Computed values

According to DFT (r2SCAN), monoclinic Cu₂C₅NH₄SCl (No. 7) has a largest shear thickness coupling k2 of 4.1 %, a largest clamped film e31f of 0.27 C/m² and a largest harvesting figure of 1.3 GPa.